DFT results

* hexagonal Cl2Zr in No. 194: r2SCAN meta-GGA r2SCAN-calculated ε_inf 8.98
* rhombohedral INa in No. 166: r²SCAN+rVV10 computed energy band gap 4.40 eV [measured: INa (phase not stated): band gap 5.9 eV (Tl-activated phosphor host)]